{"formula": "Pb₂SnHgTe₄", "sg": "P4/mmm", "case": "+1.5% isotropic strain within the (110) plane", "xc": "GGA-PBEsol", "out-of-plane strain normal to (110) [%]": -0.389}
{"formula": "WMoCuAl₅", "sg": "P4/mmm", "case": "-3% isotropic strain within the (110) plane", "xc": "GGA-PBE", "out-of-plane strain normal to (110) [%]": 0.998}
{"formula": "MnCoAl₂", "sg": "P4/mmm", "case": "-1.2% isotropic strain within the (110) plane", "xc": "GGA-PBEsol", "out-of-plane strain normal to (110) [%]": 1.152}
{"formula": "Mg3FeTe4", "sg": "P-4m2", "case": "+3.6% biaxial strain in the (110) plane", "xc": "DFT-LDA", "out-of-plane strain normal to (110) [%]": -5.345}
{"formula": "ordered Cd₀.₅Zn₀.₅Te", "sg": "P-4m2", "case": "-2.4% isotropic strain within the (110) plane", "xc": "GGA-PBEsol", "out-of-plane strain normal to (110) [%]": 2.950}
{"formula": "TlAlF₄", "sg": "I4/mcm", "case": "-0.75% isotropic strain within the (110) plane", "xc": "GGA-PBEsol", "out-of-plane strain normal to (110) [%]": 0.143}
{"formula": "YSc₄N₅", "sg": "I4/m", "case": "-1% isotropic strain within the (110) plane", "xc": "GGA-PBEsol", "out-of-plane strain normal to (110) [%]": 0.518}
{"formula": "rutile-type IrO₂", "case": "+0.5% isotropic strain within the (110) plane", "xc": "GGA-PBE", "out-of-plane strain normal to (110) [%]": -0.261}
{"formula": "La₃FeAl₂O₉", "sg": "P4/mmm", "case": "+2% isotropic strain within the (110) plane", "xc": "GGA-PBEsol", "out-of-plane strain normal to (110) [%]": -1.210}
{"formula": "HfTiZr2O8", "sg": "I-42m", "case": "-0.75% biaxial strain in the (110) plane", "xc": "GGA-PBE", "out-of-plane strain normal to (110) [%]": 0.983}
{"formula": "Ba2ScGaO4F2", "sg": "I4/mmm", "case": "-0.5% biaxial strain in the (110) plane", "xc": "DFT-LDA", "out-of-plane strain normal to (110) [%]": 0.391}
{"formula": "rutile SnO₂", "sg": "P4₂/mnm", "case": "+0.75% isotropic strain within the (110) plane", "xc": "r2SCAN meta-GGA", "out-of-plane strain normal to (110) [%]": -0.284}